First-principles data

monoclinic Ru2BaO8 (C2/m), (110) face, t_film = 9.4 Å | DFT-r2SCAN | surface energy 0.08 J/m2
monoclinic GaIn5P4As2 (Cm) | LAK (remark: doubtful: it includes the strain energy of another functional's geometry) | formation energy -0.46 eV/atom
rhombohedral HgSnSe2 (R3m) | HSE06+D3 | volume 30.9 Å³/atom
orthorhombic MgCa2S3 (Immm) | DFT-r2SCAN | formation energy -2.18 eV/atom
monoclinic Cu4Y4K2Se9 (C2/m), neutral point defect Vac(Se) (site 2 of 5), 38-atom supercell, referenced to the pure elements | PET-MAD-S 1.6 (machine-learned potential) | formation energy 3.75 eV
monoclinic Rh3Ir3Sc2B4 (P2/m), point defect Fe(Ir) (site 1 of 2), substitution level 1/6 | r2SCAN+rVV10 | substitution energy 0.75 eV
trigonal In3Rh2Hf3 (P31m), neutral point defect Hf(Rh), 48-atom host supercell | DFT-PBEsol | density of states within about 0.4 eV of the Fermi level 0.538 states/eV per atom
triclinic V2Bi4O11 (P-1), neutral point defect O(i), 34-atom supercell, referenced to the pure elements | r2SCAN+D3(BJ) (remark: doubtful: it includes the strain energy of another functional's geometry) | formation energy 0.59 eV
orthorhombic ordered Mg0.75Hg0.25S (Pmn21), point defect Ag(Mg) (site 2 of 2), substitution level 1/12 | DFT-HSE06 (remark: doubtful: it includes the strain energy of another functional's geometry) | substitution energy 4.20 eV
YGaGe (P3m1), (11-20) surface, 10.3 Å film | HISS (remark: doubtful: the cell's symmetry or starting geometry may have kept it from a lower structure) | density of states within about 0.2 eV of the Fermi level 0.295 states/eV per atom
Zr2PdSb3 (P-4m2) | DFT-r2SCAN | density of states within about 0.4 eV of the Fermi level 0.472 states/eV per atom
yuanjiangite (SnAu), point defect Ti(Sn), 12.5% Ti-doped | DFT-PBEsol | density of states within about 0.4 eV of the Fermi level 0.537 states/eV per atom
LaSc2Rh9 (C2/m), Ni substituting for Rh (12-fold site), 1 in 27 | DFT-PBEsol | substitution energy -0.10 eV
HgZn3Te4 (Pmm2), As substituting for Te (next to 2 Hg and 2 Zn), 1 in 16 | DFT-HSE06 | computed widest gap near the Fermi level 1.353 eV | computed gap between filled and empty levels 0.000 eV
hexagonal OsSc6Te2 (P-62m), point defect P(Te), substitution level 1/6 | DFT-r2SCAN | substitution energy -0.47 eV
antiperovskite AlCe3C, point defect Zn(Al), substitution level 1/8 | DFT-r2SCAN (remark: doubtful) | substitution energy 0.69 eV
tetragonal Cd2SPo (I-42d), (110) face, t_film = 8.9 Å | DFT-PBEsol | surface energy 0.28 J/m2
rhombohedral PdCo (R-3m), (0001) face, t_film = 8.4 Å | DFT-r2SCAN | density of states within about 0.2 eV of the Fermi level 0.875 states/eV per atom | spin polarisation near the Fermi level -56.92 % | largest spin moment on one atom 2.029 μB
MnGaSn (I4/mmm) | PET-OMat-S (machine-learned potential) | lowest optical phonon at the zone centre (negative if imaginary) 73.98 cm⁻¹
Pb5Sn2S5Se2 (Cm), Bi substituting for Pb (site 1 of 5), 1 in 15 | DFT-PBEsol | substitution energy 0.78 eV
tetragonal Pd9V2Y (P4/mmm), point defect Ag(Pd) (site 2 of 4), substitution level 1/18 | DFT-r2SCAN | lattice constant a 3.951 Å | lattice constant c 11.94 Å | mean distance from the doped site to its 12 nearest neighbours 2.801 Å | change in volume per atom 0.822 %
Sr3CaS4 (Cmmm), P substituting for S (next to 1 Ca and 5 Sr), 1 in 16 | DFT-HSE06 (remark: doubtful: two programs disagree under PBEsol) | largest spin moment on one atom 0.635 μB
cubic Sn4AuAg3Sb4 (P-43m) | DFT-PBEsol | formation energy 0.02 eV/atom
orthorhombic Ga5PAs3Sb (Imm2), (010) face, t_film = 4.0 Å | SCAN+rVV10 (remark: doubtful: it includes the strain energy of another functional's geometry) | surface energy 0.65 J/m2
Sm3InN (Pm-3m), P substituting for N, 1 in 8 | SevenNet-0 (machine-learned potential) | substitution energy 1.82 eV
trigonal Ir3HfB4 (P-3), neutral point defect Vac(Ir), 48-atom supercell, referenced to the pure elements | DFT-PBEsol | formation energy 2.69 eV
tetragonal AlZrSr2O6 (I4/mmm), point defect N(O), substitution level 1/18 | DFT-HSE06 | substitution energy 4.83 eV
orthorhombic HgAl5Nb6Hf3 (Amm2), pair arrangement: intermediate | DFT-HSE06 (remark: doubtful: it includes the strain energy of another functional's geometry) | interaction energy of the pair (negative for attraction) -0.266 eV
tetragonal CoIrSc2 (P4/mmm), neutral point defect H(i), 32-atom host supercell | DFT-r2SCAN | density of states within about 0.4 eV of the Fermi level 0.344 states/eV per atom | spin polarisation near the Fermi level 12.86 % | net spin moment of the cell 3.249 μB | largest spin moment on one atom 1.254 μB
In2AlAs3 (C2221) | PET-OMAD-S (machine-learned potential) | elastic Debye temperature 257.8 K
tetragonal Al5PdCo4 (P4/mmm), (101) face, t_film = 8.3 Å | DFT-r2SCAN | work function 4.16 eV
monoclinic Zn2Ag2TeO6 (C2/m), (010) face, t_film = 4.6 Å | mBEEF | ionization potential 5.49 eV